c-BN, B-site Mn, charge 0, spin 2, about D2d symmetry, nucleus: N with 4 B at 1.54 to 1.57 Å, 3.99 Å from the atom with the most spin, mean of 4 alike | r2SCAN on HSE06 geometries (remark: the ground state is unsure) | quadrupole coupling eQVzz/h of ¹⁴N -0.46 MHz | net spin on the atom (in its Voronoi cell) 0.010 electrons
2H-AlN, Al-site Li adjacent to a N-site vacancy, charge -2, spin 1/2, about Cs symmetry, nucleus: N with 4 Al at 1.88 to 1.92 Å, 1.92 Å from the atom with the most spin, mean of 2 alike | r2SCAN on HSE06 geometries | quadrupole coupling eQVzz/h of ¹⁴N 0.12 MHz | net spin on the atom (in its Voronoi cell) 0.029 electrons
wurtzite GaN in P63mc, Cd on Ga's site next to P on N's site, charge 0, spin 1/2, about Cs symmetry, nucleus: N with 4 Ga at 1.94 to 1.96 Å, 3.17 Å from the atom with the most spin, mean of 2 alike | r2SCAN on HSE06 geometries | quadrupole coupling eQVzz/h of ¹⁴N 0.41 MHz | net spin on the atom (in its Voronoi cell) 0.051 electrons
beta-Si₃N₄, Si-site Al adjacent to a Si-on-N antisite, charge +1, spin 1/2, on the N site with 3 Si at a mean 1.73 Å, about C1 symmetry, nucleus: N with 2 Si at 1.70 to 1.71 Å and 1 Al at 1.78 Å, 2.94 Å from the atom with the most spin | r2SCAN on HSE06 geometries (remark: this charge is never the stable one; the sign means little, as η is near 1) | quadrupole coupling eQVzz/h of ¹⁴N 1.22 MHz